DFT results

formula  symmetry  system  functional  remark  result  measured
W₃HfC₂  P6₃/mmc  (0001) biaxial strain, ε∥ = +2%, ε⊥ = 0  DFT-PBEsol  -  electronic DOS in a window of about ±0.4 eV centered on the Fermi energy 0.772 states/eV per atom; strain-induced change in total energy 18.70 meV atom⁻¹; avg. in-plane stress (+ = tension) 11.02 GPa  -
Co  P4₁32  -  DFT-r2SCAN  -  electronic DOS in a window of about ±0.4 eV centered on the Fermi energy 0.906 states/eV per atom; spin polarization near EF -71.65 %; largest local magnetic moment (spin contribution) 1.864 Bohr magnetons  Co (phase not stated): ordered moment = 1.71 μB (for Co, spin moment, 3d plus 4s, neutron diffraction)
Al₁₀ReTa  P312  -  SCAN  -  electronic DOS in a window of about ±0.4 eV centered on the Fermi energy 0.200 states/eV per atom  -
Ga3B3N4P2  P3m1  -  DFT (LDA)  -  electronic DOS in a window of about ±0.4 eV centered on the Fermi energy 0.234 states/eV per atom  -
WTeO₆  Pmmn  -  rev-vdW-DF2  doubtful  electronic DOS in a window of about ±0.4 eV centered on the Fermi energy 0.181 states/eV per atom  -
TiSn3Te8  P-3m1  -  r²SCAN+rVV10  -  electronic DOS in a window of about ±0.4 eV centered on the Fermi energy 0.542 states/eV per atom  -
Mo₃VTe₂S₆  Pm  -  DFT (LDA)  -  electronic DOS in a window of about ±0.4 eV centered on the Fermi energy 0.379 states/eV per atom  -
SiC  Cc  -  DFT (LDA)  -  electronic DOS in a window of about ±0.4 eV centered on the Fermi energy 0.037 states/eV per atom  -
SnGeSi₂Te₈  P3  -  DFT-r2SCAN  -  electronic DOS in a window of about ±0.4 eV centered on the Fermi energy 0.574 states/eV per atom  -
TiPtSi2  Pm  +2% uniaxial strain along [100]  DFT-PBE  -  electronic DOS in a window of about ±0.4 eV centered on the Fermi energy 0.609 states/eV per atom  -
ordered Sn₁.₅Ge₀.₅C  P3m1  (0001) biaxial strain, ε∥ = -3.6%, ε⊥ = 0  DFT-PBEsol  -  electronic DOS in a window of about ±0.4 eV centered on the Fermi energy 0.251 states/eV per atom; avg. in-plane stress (+ = tension) -7.680 GPa  -
WGeSi  C2/m  -  DFT-PBEsol  -  electronic DOS in a window of about ±0.4 eV centered on the Fermi energy 0.196 states/eV per atom  -
InB₅As₆  Amm2  -  DFT (LDA)  -  electronic DOS in a window of about ±0.4 eV centered on the Fermi energy 0.093 states/eV per atom  -
Al  R-3m  -  DFT (LDA)  -  electronic DOS in a window of about ±0.4 eV centered on the Fermi energy 0.234 states/eV per atom  -
W₃TaS₇Se  P3m1  (0001) in-plane biaxial strain of +3%  rev-vdW-DF2  -  electronic DOS in a window of about ±0.4 eV centered on the Fermi energy 0.184 states/eV per atom; strain-induced change in total energy 28.12 meV atom⁻¹; avg. in-plane stress (+ = tension) 7.561 GPa  -
CrMoAs₄  P2  -  DFT (LDA)  -  electronic DOS in a window of about ±0.4 eV centered on the Fermi energy 0.766 states/eV per atom; largest local magnetic moment (spin contribution) 1.978 Bohr magnetons  -
Pt4S3Se3Te2  Pm  +3% uniaxial strain along [100]  PBE+D3(BJ)  doubtful  electronic DOS in a window of about ±0.4 eV centered on the Fermi energy 0.252 states/eV per atom  -
β-PbLi  -  -  PBE+D3(BJ)  doubtful: the k-mesh, or the interpolation on it, may be too coarse  electronic DOS in a window of about ±0.4 eV centered on the Fermi energy 0.373 states/eV per atom  -
Sc₂Ge₂Te₅  P-3m1  P-3m1 ordering, 14% unlike pairs  LDA (VWN)  -  electronic DOS in a window of about ±0.4 eV centered on the Fermi energy 0.219 states/eV per atom  -
Li2Pt5Zn5  Cmm2  -  DFT-PBE  -  electronic DOS in a window of about ±0.4 eV centered on the Fermi energy 0.344 states/eV per atom  -
SbBAs2  P3m1  -  rev-vdW-DF2  -  electronic DOS in a window of about ±0.4 eV centered on the Fermi energy 0.290 states/eV per atom  -
CdPbTe₂  R-3m  -  DFT-PBE  -  electronic DOS in a window of about ±0.4 eV centered on the Fermi energy 0.147 states/eV per atom  -
FeMo₄Se₈  F-43m  -  DFT (LDA)  -  electronic DOS in a window of about ±0.4 eV centered on the Fermi energy 0.751 states/eV per atom; spin polarization near EF -16.50 %; largest local magnetic moment (spin contribution) 3.062 Bohr magnetons  -
VAlAs₂I₂  Amm2  -  DFT (LDA)  -  electronic DOS in a window of about ±0.4 eV centered on the Fermi energy 0.606 states/eV per atom; largest local magnetic moment (spin contribution) 2.118 Bohr magnetons  -
NbTa₅C₆  Pmmm  -  DFT-PBE  -  electronic DOS in a window of about ±0.4 eV centered on the Fermi energy 0.313 states/eV per atom  -
TaSi₃C₄  P3m1  -1.5% [11-20] uniaxial strain  DFT-PBE  -  electronic DOS in a window of about ±0.4 eV centered on the Fermi energy 0.159 states/eV per atom; strain-induced change in total energy 3.094 meV atom⁻¹; longitudinal stress in uniaxial tension (+) or compression (−) -5.819 GPa  -
ordered PtSe₁.₇₅Te₀.₂₅  Cm  (001) in-plane biaxial strain of -1.6%  r²SCAN+D3(BJ)  -  electronic DOS in a window of about ±0.4 eV centered on the Fermi energy 0.257 states/eV per atom; strain-induced change in total energy 3.690 meV atom⁻¹; avg. in-plane stress (+ = tension) -1.677 GPa  -
TiRu2IrO8  P2/m  +1.6% uniaxial strain along [100], other dimensions held  vdW-DF2  -  electronic DOS in a window of about ±0.4 eV centered on the Fermi energy 0.643 states/eV per atom; strain-induced change in total energy 2.312 meV atom⁻¹; longitudinal stress in uniaxial tension (+) or compression (−) 3.911 GPa  -
NbTi₅N₆  P-3m1  -  DFT-PBE  -  electronic DOS in a window of about ±0.4 eV centered on the Fermi energy 0.435 states/eV per atom  -
V₂TiZrO₈  C222  -1.5% [100] uniaxial strain  DFT (LDA)  -  electronic DOS in a window of about ±0.4 eV centered on the Fermi energy 0.423 states/eV per atom; spin polarization near EF 87.01 %; largest local magnetic moment (spin contribution) 1.022 Bohr magnetons  -
VMnO₄  P2₁/c  (010) in-plane biaxial strain of +2.4%  DFT-PBE  -  electronic DOS in a window of about ±0.4 eV centered on the Fermi energy 0.336 states/eV per atom; spin polarization near EF 68.86 %; largest local magnetic moment (spin contribution) 2.767 Bohr magnetons; strain-induced change in total energy 10.69 meV atom⁻¹; avg. in-plane stress (+ = tension) 7.331 GPa  -
V₅B₂Si  I4/mcm  -1.2% [100] uniaxial strain  optB88-vdW  -  electronic DOS in a window of about ±0.4 eV centered on the Fermi energy 0.492 states/eV per atom  -